compound  space group  system  theory  remark  result
amorphous AlOF model  -  ligand transfer F* + AlH(CH3)2 → H* + AlF(CH3)2, which hands H to a top Al atom (originally bonded to 4 F and 2 O), surface unit cell of 1.39 nm²  r2SCAN+rVV10  one site of one small amorphous model; the ligand ends on another atom; the starting site has a lower form  H-Al separation in the product between the intended bonding partners 2.64 angstrom
first transition state in the aqueous cleavage of the Ti-N bond of Ti(OOH)(OH)2-NHTi(OH)3 (a cluster model of titanium nitride in peroxide) by H2O2 (keeping its O-O bond)  -  3 further explicit waters, etchant at 1 mol/L, a path on which the metal first binds the new group; at this point: Ti-O forms  ωB97M-V/SMD//B3LYP-D4  -  WBI of the Ti–N bond to the leaving group 0.47; Wiberg index of the developing Ti···O bond 0.06
O dangling bond (backed by three Hf) near the interface of amorphous HfO2 on monolayer WS2  -  1.8 Å into the amorphous HfO2 from interface 1, total charge 0, reaction: O-H + H′2 → O-H′ + HH′  HISS  one path at one site in one model; an end point may not be fully relaxed; the path dips below its start; not checked against measurements  initial-state energy relative to the isolated neutral passivated site and gas-phase H2 0.13 eV
bare Al(111)  -  ordered monolayer of the thiol C11H24S (R-SH → RS* + ½ H2, R = undecyl), 4.84 molecules per nm², 1 per cell  rev-vdW-DF2  -  no. of gauche bonds in tails 0 per cell; mean count of surface attachment bonds 2 per molecule; average distance from the adsorbate's S to the surface Al atoms it is bonded to 2.45 angstrom
interstitial O near the interface of amorphous ZrO2 on amorphous Al2O3  -  0.2 Å into the amorphous Al2O3 from interface 2, bonded to 1 Al + 1 O + 2 Zr at charge 0, bonded to 2 Al + 1 Zr at charge -2  HSE  one site in one model; the defect moves or rebonds away from this site; not converged with the cell's size; its depth differs with its charge; this method missed its lab check  defect level (0/-2) above EV of a-ZrO2 2.01 eV; energy from the 0/-2 transition level up to the amorphous ZrO2 CBM 3.05 eV; defect level (0/-2) above EV of a-Al2O3 1.62 eV; energy from the 0/-2 transition level up to the amorphous Al2O3 CBM 3.82 eV
reaction Ni(dmap)2* → Ni(dmap)* + dmap* on Ni/Si-terminated NiSi(111) precovered with 3.9 CH3 per nm²  -  1.54 nm² cell, dmap: 1-dimethylamino-2-propoxide  harmonic transition-state theory on RPBE//rev-vdW-DF2  the barrier may be far too high, as the path may not begin at the reactant's lowest pose; the saddle has no imaginary mode on a rigid slab; the layer rearranges into a higher form than its reference, and a lower one may exist; DFT didn't follow the whole path; may be too fast, as any rise to the separated fragments isn't counted  decadic logarithm of the reactive sticking coefficient at 300 °C in the absence of blocking by the layer -25.0
first transition state in the aqueous cleavage of the Ge-Ge bond of Ge(OGeH3)3-GeH3 (a cluster model of germanium under its native oxide) by HF2⁻  -  3 further explicit waters, etchant at 1 mol/L, associative path; at this point: Ge-F forms  ωB97M-V/SMD//B3LYP-D4  -  Ge-Ge Wiberg bond order (bond to the leaving group) 0.91; central Ge atomic charge (IAO) 1.30 e; leaving Ge atom charge (IAO) 0.32 e; Wiberg index of the developing Ge···F bond 0.10
pristine Pt(111)  -  B atom (in BCl2; bonded to 2 Cl, and to 2 Pt of the surface) of the adsorbed product of the step BCl3 → BCl2* + Cl*, at a coverage of 0.94/nm²  r2SCAN ΔSCF on r2SCAN+rVV10 geometries  not checked against measurements; the program warned about the relaxation's electronic state; the product may have lower forms  B 1s BE shift from B with 3 bonded Cl neighbors in BCl3 vapor (WF of the adsorbate-free surface added) -4.02 eV; B 1s binding-energy shift excluding final-state relaxation, with the pre-adsorption surface work function added (reference: B bonded to 3 Cl in gas-phase BCl3) -0.68 eV; final-state (FS) term of the B 1s CLS (ref. B bound to 3 Cl in BCl3 gas, adsorbate-free surface WF added) -3.34 eV
hexagonal La2O3  -  (O_i–Si_La) defect complex, charge +2, spin 1/2, about Cs symmetry, nucleus: O with 4 La at 2.34 to 2.41 Å and 1 O at 2.58 Å, 2.58 Å from the atom with the most spin  HSE  -  principal component of A(¹⁷O) with the smallest absolute value -0.24 MHz; ¹⁷O HFC principal value Aii (second largest in magnitude) -0.35 MHz; principal component of A(¹⁷O) with the largest absolute value -17.3 MHz; A_iso^core(¹⁷O) 4.57 MHz
α-quartz SiO2  P3221  Ge on Si's site next to Hf on Si's site, charge -1, spin 1/2, about C1 symmetry, nucleus: Hf with 5 O at 1.92 to 2.55 Å, part of the defect, 3.14 Å from the atom with the most spin  HSE  a lower, rearranged state exists; the isotropic part lacks core polarization  isotropic hyperfine coupling constant of ¹⁷⁷Hf 3.75 MHz; ¹⁷⁷Hf anisotropic hyperfine parameter b (A∥ = a + 2b) 0.25 MHz
Si–N bond scission in aqueous Si(NH2)3-NHSi(CH3)3, a molecular model of SiCN, by H2O with the aid of H3PO4  -  associative attack at 1 molar etchant, with 3 more water molecules included explicitly  PBE0-D3(BJ)/SMD//B3LYP-D4  this method missed its lab check; the change with temperature is unreliable; probably overstates the barrier, as another protonated group would leave first; another of the molecules may react from a side branch more easily; rough, as its top isn't a saddle; ωB97M-V's Si-N barriers are far below those from measured etch rates  log10 of the per-bond transition state theory rate in s⁻¹ at 80 °C in 1 M etchant 6.8; log10 of the per-bond transition state theory rate in s⁻¹ at 160 °C in 1 M etchant 8.3
ordered Hf0.5Zr0.5O2  #7  (W_Hf–Al_Hf) defect complex, ordered phase of the alloy, minimum-energy defect configuration at each q  DD-r2SCAN  the supercell may bias an open shell's anisotropy; not checked against measurements  slope of the defect formation energy versus biaxial strain in the (001) plane (tensile positive) for charge state 0 112 meV/%; formation energy change per unit tensile strain under [100] uniaxial stress, defect charge 0 -1 meV/%
Cu(Me-amd) adsorbed on Al/Cu-terminated θ-CuAl2(101)  -  Me-amd: N,N'-dimethylacetamidinate  RPBE//rev-vdW-DF2  the same calculation in rev-vdW-DF2 missed its lab check  adsorption energy ΔE_ads (exothermic negative) -3.41 eV; energy of formation from Cu(s), CH4(g), NH3(g) and H2(g) 4.55 eV
gaseous Si(OMe)3(dmae)  -  name: (2-dimethylaminoethoxy)trimethoxysilane  ωB97M-V//ωB97X-D3(BJ)  -  energy of the optimised cation relative to the vertically ionised molecule -0.87 eV
thermal ALD of TiSi2 on Si-terminated C49-TiSi2(021) (axes a < c < b) from TiBr4, then SiH2I2  -  doses: 10 Pa for 2 s then 100 Pa for 10 s, with 5 s purges  a mean-field microkinetic model on RPBE//rev-vdW-DF2 (worse than guessing on published processes)  this model missed its lab check; some by-products' volatility is assumed; no growth of TiSi2; that may be false, as this functional puts deposition too far uphill  net GPC (Si, 400 °C) 0.00 atoms/nm²; net GPC (Ti, 400 °C) 0.00 atoms/nm²
aqueous-phase scission by HCl of the In–O linkage in the [In(OH)3–OSi(OH)3]⁻ cluster representing a silicate of indium  -  1 M pre-complexed etchant, +3 explicit H2O, new metal-ligand bond forms first  LC-ωPBE-D3(BJ)/SMD//B3LYP-D4  this method missed its lab check; the change with temperature is unreliable; the metal has fewer neighbors than in many solids, so may react far more easily than its film; the metal may hold too few waters; ωB97M-V's barriers on metals are below measured ones; forms with a further bridge, which can be much lower, were left out  decadic logarithm of the Eyring–Polanyi rate per bond in s⁻¹ at 80 °C with the pre-formed etchant complex at 1 mol dm⁻³ 9.5
Pd on W's site in amorphous Ru46W28N26  -  mean over sites  PBEsol on r2SCAN geometries  not checked against measurements; a learned potential made the glass; some hops end in hardly any well; only 2 sites gave a value; sites were chosen for an easy hop of the host's atom  energy barrier for hopping into an adjacent W vacancy 0.99 eV; vacancy-mechanism activation energy referenced to W self-diffusion, ΔEm − Eb with Eb positive for attraction -0.20 eV
O vacancy near the interface of SiO2 on Si0.75Ge0.25(110) strained to Si  -  in a-SiO2, 2.4 Å from interface 1, site bonded to 2 Si, EF at the Si0.75Ge0.25 VBM, referenced to molecular O2  r²SCAN  one site in one model; not converged with the cell's size; not checked against measurements  formation energy of the defect with charge q = +2 8.62 eV
bare InAs(110)  -  band of the Hf-Cl stretch of Cl bonded to Hf (the lower in wavenumber of 2 such; one mode per cell) at the reacting site after the step HfCl4 → HfCl3* + Cl*, 1.6 nm² supercell  r2SCAN+rVV10  noisy force constants; the product may have lower forms  harmonic vibrational frequency 355 1/cm
CH3CH(CH3)OH adsorbed on Rh(111) precovered with 1.9 acac per nm²  -  1.57 nm² cell, acac: acetylacetonate  optB88-vdW//rev-vdW-DF2  the same calculation in rev-vdW-DF2 missed its lab check on clean surfaces  adsorption energy ΔE_ads (exothermic negative) -1.22 eV
Al3Sc  #221  Cd dissolved, element-rich limits at μi = μi(pure element) or where a vacancy formation energy reaches zero, other compounds neglected  optB86b-vdW on r2SCAN geometries  the same calculation in r2SCAN missed its lab check  Q (V_Al mechanism, equilibrium, Al-rich, from the most stable site) 2.38 eV; activation energy for Al-vacancy-mediated diffusion at equilibrium under Sc-rich conditions, referenced to the most stable site 1.74 eV
a shorted capacitor of wurtzite Zn0.67Mg0.33O (0001) between Rh(111) electrodes  -  8 cation planes thick, ordered alloy with zigzag chains of the rarer cation, fcc Rh strained to fit the film, abrupt single-domain model, planes counted from the interface that the polarization points away from  r2SCAN+rVV10  not checked against measurements  DOS at the Fermi level in cation layer 7 0.0078 per eV per cation; DOS at the Fermi level in cation layer 8 0.049 per eV per cation
GeAsSe  #52  B_i  DD-RSH-CAM  a lower state may be missing; the guest may have taken a host atom's site; a charge may not be stable; this method missed its lab check  transition level ε(3+/+) measured from the VBM 0.19 eV; transition level ε(+/0) measured from the VBM 1.38 eV; transition level ε(+/0) measured down from the CBM 1.08 eV
H-terminated GaN(000-1)  -  neutral Be atom on Ga's site, H coverage of 3/4 monolayer, surface supercell of 1.05 nm²  r2SCAN+rVV10  this method missed its lab check; may include the trapping of the dopant's carrier; the polar slab has an unscreened field  segregation energy, 6th atomic layer → 2nd atomic layer (negative = favourable) -0.93 eV; segregation energy from the sixth to the fourth atomic layer, negative if favourable -0.19 eV
Al vacancy in the near-interface region of SiO2 on polar-face Al0.25Ga0.75N  -  3.9 Å deep in Al0.25Ga0.75N from interface 2, the N-polar (000-1) face of Al0.25Ga0.75N in contact with SiO2, 4-fold N coordinated  TASK  one site in one model; not converged with the cell's size; an unsure charge correction; the same calculation in HSE06 missed its lab check  (-2/-3) charge transition level above the VBM of Al0.25Ga0.75N 1.60 eV
reaction Pt(CH2CHCH2)2* → Pt(CH2CHCH2)(CH2CHCH)* + H* on Si-terminated PtSi(011) (axes b < a < c) precovered with 5.7 I per nm²  -  1.58 nm² surface supercell  harmonic transition-state theory on rev-vdW-DF2  this method missed its lab check on clean surfaces' barriers; only an estimate, as no saddle converged; may be too fast, as any rise to the separated fragments isn't counted  decadic logarithm of the reactive sticking coefficient at 300 °C in the absence of blocking by the layer -8.3
rutile (TiO2)  -  Os_Ti, charge +2, spin 1, about C2h symmetry, nucleus: Ti with 6 O at 1.90 to 2.10 Å, 3.65 Å from the atom with the most spin, mean of 2 alike  DD-PBE0 on HSE06 geometries  -  N↑ − N↓ in the atom's Voronoi cell 0.012 electrons
gas-phase ligand exchange between MoO2I2 and SiCl4 to form MoO2ClI and SiCl3I  -  -  ωB97X-D3(BJ)  -  R_Mo–I (reacting bond in reactant 1) 2.57 angstrom; Mayer's bond order for the reacting molybdenum-iodine bond in the first-listed reactant 1.12; first reactant's Hirshfeld charge on molybdenum 0.75 e; length of the silicon–chlorine bond that reacts in the second reactant 2.02 angstrom; MBO of the reacting Si–Cl bond in reactant 2 1.25; q(Si) (Hirshfeld, second reactant) 0.34 e
reaction Ru(CH3)Cp(CO)2* → RuCp(CO)2* + CH3* on Ru(0001) precovered with 7.5 NH per nm²  -  1.59 nm² surface supercell  harmonic transition-state theory on rev-vdW-DF2  this method missed its lab check on clean surfaces' barriers; the layer has a lower arrangement that the search missed; may be too fast, as any rise to the separated fragments isn't counted  base-10 logarithm of the forward reaction rate constant in s⁻¹ at 200 °C 2.3; base-10 logarithm of the forward reaction rate constant in s⁻¹ at 300 °C 4.1; base-10 logarithm of the forward reaction rate constant in s⁻¹ at 400 °C 5.4; decadic logarithm of the reactive sticking coefficient at 300 °C in the absence of blocking by the layer 0.0
Ti(NMe2)4 adsorbed on hydroxylated bixbyite In2O3(111), with 3.4 bridging OH per nm²  -  not dissociated, surface concentration 0.56E14 cm-2  r2SCAN+rVV10  not checked against measurements; a bond of the surface opens  adsorbate binding energy Eb (more negative = stronger binding) -1.81 eV
4H-SiC  #186  (P_C–Mg_Si) defect complex, lowest-energy configuration for each charge state  r²SCAN  not checked against measurements  algebraically smallest eigenvalue of Pij, the elastic dipole tensor, in the 0 charge state (positive if the crystal expands) 18.7 eV; second-largest principal component of the elastic dipole tensor for charge state 0 (positive if the defect expands the lattice) 25.8 eV; largest principal value of the elastic dipole tensor in charge state 0 (positive for lattice expansion) 31.0 eV
Pca2₁ ZrO2 with 6.25% Sn on the cation sites  -  film orientation (111), biaxial strain +2%, one Zr30Sn2O64 SQS, switching path: uniform, polar ↔ spacer layer swap  r2SCAN+rVV10  not checked against measurements; another path to the same state is lower  ferroelectric switching barrier 57.4 meV per formula unit